{"compound": "hydroxylated α-Al2O3 (0001) facet with bridge-bonded OH at a surface concentration of 15.3/nm²", "system": "surface Al atom (bonded to 5 O, and to F of the adsorbate; 1.3 Å below the adsorbate-free surface's top heavy atom) beside reacted PF5 (split into F4HOP (with OH from the slab, with no bond to the surface) and F (on Al)), coverage = 0.73/nm2", "method": "HSE06 ΔSCF on r2SCAN+rVV10 geometries", "remark": "its lab check passed, but had no case like this; other products may be lower", "core-level Al 2p3/2 binding-energy shift (relative to the substrate's own line) [eV]": 0.54}